formula  space group  functional  bulk modulus [GPa]
MnMoAl  P4/nmm  MACE-MPA-0 (machine-learned potential)  138